initially bare TiN(100), then modified (N replaced by 2 O: 2.8 per nm²), recoil ejection of TiO from the surface, kick along the outward normal to the group TiO as a whole, which has 3 Ti-N and 2 Ti-O bonds to the surface and whose Ti lies 1.64 Å below the highest atom, 0.71 nm² cell at 0 K, one trajectory after a recoil of 6.981 eV
functional: r²SCAN molecular dynamics
kinetic energy of the TiO along the normal (at 13.03 fs): 5.89 eV
kinetic energy of the TiO along the normal (at 24.05 fs): 4.42 eV
kinetic energy of the TiO along the normal (at 40.03 fs): 2.71 eV
kinetic energy of the TiO along the normal (at 59.68 fs): 1.57 eV
kinetic energy of the TiO along the normal (at 84.94 fs): 1.02 eV
kinetic energy of the TiO along the normal (at 115.82 fs): 0.73 eV